compound & symmetry & functional & shear modulus [GPa] & Young's modulus [GPa] \\
\hline
tetragonal TaNbZn$_{4}$Ga$_{2}$ & P4/mmm & r²SCAN & 90 & 224 \\